CuLuPI (P3m1, no. 156) by PET-OMat-S+D3(BJ) (machine-learned potential) → formation energy -0.65 eV/atom
GaRbF4 (I-4m2, no. 119) by revPBE → formation energy -2.56 eV/atom
Hf3Si3P8 (C2, no. 5) by rSCAN (remark: doubtful: it includes the strain energy of another functional's geometry) → formation energy -0.44 eV/atom
BiSbTe3, isolated sheet, strained +3% along both in-plane axes by HSE06@PBE → ionization energy 5.48 eV
CuVCl2F (C2/m, no. 12), at a pressure of 1.5 GPa by HSE06 → net magnetic moment 0.00 μB/atom
Zr2CP (P4/mmm, no. 123) by MACE-MPA-0 (machine-learned potential) → volume 15.9 Å³/atom
MgPtAgGa (F-43m) by r2SCAN → density of states within about 0.2 eV of the Fermi level 0.291 states/eV per atom, mean Fermi velocity 11.19 10⁵ m/s
AlB2-type YB2 by PBE → density of states within about 0.2 eV of the Fermi level 0.320 states/eV per atom, mean Fermi velocity 6.114 10⁵ m/s
Ni2CuO4 (Fd-3m, no. 227), biaxially strained by +0.8% in the (001) plane by PBEsol → net magnetic moment 0.09 μB/atom
CaCu5-type Ni5La by PBE → density of states within about 0.2 eV of the Fermi level 0.959 states/eV per atom, spin polarisation near the Fermi level -28.18 %, largest spin moment on one atom 0.343 μB
TaNbN2 (P-3m1) by SevenNet-0 (machine-learned potential) → elastic constant C44 108.2 GPa
CSi3 (P3m1) by PET-OMat-S (machine-learned potential) → formation energy 0.27 eV/atom
ordered PbHf0.5Ti0.5O3 (P4/mmm, no. 123), at a pressure of 3 GPa by PBEsol → hole mass (harmonic mean over directions) 0.415 m_e
CoCl2, sheet, -0.75% uniaxial strain along a shortest lattice vector by PBEsol (remark: without LO-TO splitting) → highest zone-center phonon frequency 267 cm-1
ordered SnS1.25Se0.75, isolated sheet by optB86b-vdW (remark: doubtful) → ionization energy 6.22 eV
ZnHf2O5 (Cmcm) by LAK (remark: doubtful) → hole mass (harmonic mean over directions) 2.932 m_e